Calculated properties

1. Ba5SrTiO8 [Immm]: SevenNet-l3i5+D3(BJ) (machine-learned potential) elastic Debye temperature θD 346.7 K
2. V2CGe [R3m]: DFT-PBEsol elastic Debye temperature θD 610.5 K
3. MoRu2Al [P4/mmm]: DFT-PBEsol elastic Debye temperature θD 504.6 K
4. Pd5Au [C2/m]: DFT-PBEsol elastic Debye temperature θD 265.0 K
5. Zr2NiPt [Pmc21]: DFT (r2SCAN) elastic Debye temperature θD 260.5 K
6. ScInSi2O7 [Imma]: SevenNet-0 (machine-learned potential) elastic Debye temperature θD 721.5 K
7. Pd8InAl2 [C2/m]: DFT-PBEsol elastic Debye temperature θD 302.1 K
8. Cu2In2Se3S [C2]: DFT (r2SCAN) elastic Debye temperature θD 245.3 K
9. MoRh2Cu [I4/mmm]: HSE03 elastic Debye temperature θD 438.7 K
10. URe3O12 [Im-3m]: MACE-MPA-0 (machine-learned potential) elastic Debye temperature θD 452.6 K
11. Ba4AsBr5 [Immm]: DFT-PBEsol elastic Debye temperature θD 158.1 K
12. Mg3DyY2ZnSi2 [Amm2]: PET-OMat-S (machine-learned potential) elastic Debye temperature θD 367.0 K
13. Pb3SSe2 [C2/c]: DFT-PBEsol elastic Debye temperature θD 212.7 K
14. HfPt3Pd4 [Immm]: DFT-PBEsol elastic Debye temperature θD 312.2 K
15. Sr2TeH2 [I4/mmm]: DFT-PBEsol elastic Debye temperature θD 268.6 K
16. La3Ag2 [Fmmm]: DFT-PBEsol elastic Debye temperature θD 173.3 K
17. ZrGe2 [P21/m]: DFT-PBEsol elastic Debye temperature θD 414.7 K
18. Hf2AgCu [P4mm]: DFT-PBEsol elastic Debye temperature θD 278.7 K
19. Ti3MnO8 [Cm]: DFT (r2SCAN) elastic Debye temperature θD 641.1 K
20. Rb4Ag2PAs [Amm2]: MACE-MPA-0 (machine-learned potential) elastic Debye temperature θD 151.9 K
21. HfRhZn2 [Cmm2]: DFT-PBEsol elastic Debye temperature θD 266.1 K
22. Cu7Al3 [C2/m]: DFT-PBEsol elastic Debye temperature θD 377.2 K
23. WNiAl [Cmmm]: DFT-PBEsol elastic Debye temperature θD 359.9 K
24. ordered Al0.75In0.25N [Pm-3m]: DFT (r2SCAN) elastic Debye temperature θD 883.6 K
25. YZrSe3 [P21/m]: DFT-PBEsol elastic Debye temperature θD 294.0 K
26. YNiGa2 [Cmcm]: DFT-PBEsol elastic Debye temperature θD 357.8 K
27. Zr2AlSi2 [Immm]: DFT-PBEsol elastic Debye temperature θD 520.8 K
28. Cd4OSe3 [Pmn21]: SevenNet-l3i5+D3(BJ) (machine-learned potential) elastic Debye temperature θD 161.4 K
29. Sc2Cu2Sn [Cmmm]: DFT-PBEsol elastic Debye temperature θD 333.4 K
30. NaBaSrO6At [F-43m]: PET-MAD-S 1.6+D3(BJ) (machine-learned potential) elastic Debye temperature θD 414.1 K
31. Ag2NiAu [Cmmm]: DFT-PBEsol elastic Debye temperature θD 246.1 K
32. Nb4Co4Si3Ge [P-43m]: hybrid DFT (HSE06) elastic Debye temperature θD 556.0 K